Q: What does HSE06 give for Mg2CdSe3 (No. 12) (remark: doubtful: a label or description may not fit the structure that was computed)?
A: The mixing energy relative to CdSe and MgSe in the P3121 structure is 28.61 meV/atom.